Crystal, Case, Method, Remark, Ta 4f7/2 core-level binding energy relative to EF (calibrated against one experimental peak) [eV]
"clean, distorted cubic TaN(100) surface", "surface Ta atom (bonded to 5 N, and to C of the adsorbate; 0.5 Å below the adsorbate-free surface's top heavy atom; one of 4 alike) beside intact adsorbed MgCp2, θ = 0.65 nm⁻²", r2SCAN ΔSCF on r2SCAN+rVV10 geometries, "its lab check passed, but had no case like this; the thin slab distorts; the surface is metastable, as it has a lower form; partly dissociated, with a bond stretched by over 18%; the slab is probably too thin, so it may be 0.4 eV off; its calibration, in a metal, may not carry over", 23.75